Computed values

Formula; Space group; Case; Functional; Result
CdSiO3; P21/c; +1% uniaxial strain along [010]; DFT-PBEsol; "longest center-to-vertex distance in the O coordination polyhedron 1.673 Å; mean lateral strain ε_lat -0.328 %"
CdBiAsO₅; P1̄, no. 2; (001) biaxial strain, ε = -1.5%; DFT (r2SCAN); "longest center-to-vertex distance in the O coordination polyhedron 2.446 Å; out-of-plane strain normal to (001) 0.927 %"